Computed values

- rutile TiO2, palladium on the titanium site, charge -2, spin 1, about D2h symmetry, nucleus: Ti with 6 O at 1.86 to 2.01 Å, 2.93 Å from the atom with the most spin, mean of 2 alike: PBEsol on HSE06 geometries (remark: not checked against measurements) CQ(⁴⁷Ti) 24.9 MHz